DFT results

Cs2AuAs (space group Cmcm) | HSE | bulk elastic modulus: 17 GPa
W2P3 (space group C2/m) | PET-OMat-S (machine-learned potential) | bulk elastic modulus: 127 GPa
CoAsO4 (space group Pnc2) | r2SCAN+rVV10 | bulk elastic modulus: 258 GPa
In5CN4 (space group I4/m) | PET-OMAD-S (machine-learned potential) | bulk elastic modulus: 163 GPa
hexagonal tungsten carbide | HSE | bulk elastic modulus: 426 GPa; vs observed: bulk modulus = 383 GPa (ceramic, hot-pressed, 2.8 wt% W2C, about 1% porosity)
Y2CrPt3Si4 (space group P-4m2) | GGA-PBEsol | bulk elastic modulus: 161 GPa
Ta5Mn4Rh (space group P4/mmm) | r²SCAN | bulk elastic modulus: 252 GPa
Au4GeSb3 (space group Pm-3m) | GAM | bulk elastic modulus: 53 GPa